Computed values

Q: What does DFT-r2SCAN give for Al(Zn) (site 3 of 3) in CdTe4Zn3 [Pm, monoclinic] (8.33% Al-doped)?
A: The calculated largest gap near EF is 1.420 eV and the calculated energy of the lowest unoccupied state relative to the highest occupied state is 0.000 eV.

Task: estimate the PBEsol+D3 result for MgZnSe2 [R3m].
Answer: electron effective mass 0.13 m0

Task: estimate the PBE+D3(BJ) result for an atomically thin sheet of MoSTe [R3m, rhombohedral] (1 monolayer) (remark: doubtful).
Answer: electron effective mass 0.66 m0

Task: estimate the DFT (LDA) result for As(Se) (site 2 of 3) in Mo3ReS5Se3 [Pm, monoclinic] (sublattice concentration 1/6) (remark: doubtful).
Answer: density of states N(E) averaged over approximately EF ± 0.4 eV 0.186 states/eV per atom

Q: What does PBEsol+D3(BJ) give for a (11-20) slab of AlHgInO4 [R3m, rhombohedral] (5.0 Å thick film)?
A: The CBM depth below vacuum is 5.0 eV.

Q: What does PBE+D3(BJ) give for In(Zn) in MgO2Zn [Cm, monoclinic] (-1.5% biaxial strain in the (10-10) plane (cubic {211}), 1 in 9 substituted)?
A: The calculated largest gap near EF is 1.445 eV and the calculated energy of the lowest unoccupied state relative to the highest occupied state is 0.000 eV.
When Mg0.5Zn0.5O (alloy) is measured, the band gap is 4.5 eV (film).

Task: estimate the DFT-PBE result for the (0001) surface of trigonal Te [P3121] (7.9 Å film).
Answer: film thickness measured between the outermost atomic centers 5.191 Å

Q: What does DFT-PBEsol give for Si(Ge)^× (site 3 of 4) in CGe4Si [P3m1, trigonal] (24-atom supercell, elemental reference states) (remark: doubtful: it includes the strain energy of another functional's geometry)?
A: The E_f is 0.0 eV.

Task: estimate the PBE+D3(BJ) result for Cd2HgS8Zn5 [Pm, monoclinic].
Answer: electron effective mass 0.16 m0

Q: What does MACE-MPA-0 (machine-learned potential) give for Vac(Si)^× (site 2 of 6) in GeSi10Sn [Cm, monoclinic] (36-atom supercell, elemental reference states)?
A: The E_f is 1.8 eV.

Task: estimate the PBE+D3(BJ) result for a sheet of Pt3Se4S2 [R3] (1 layer) (remark: doubtful).
Answer: CBM depth below vacuum 4.2 eV

Q: What does PBE+D3(BJ) give for PtSe2Te2Ti [P3m1, trigonal]?
A: The calculated energy gap is 0.0 eV.